First-principles data

compound & space group & functional & atomic volume [Å^3/atom] \\
\hline
TiBeB & P-6m2, #187 & r2SCAN+rVV10 & 9.7 \\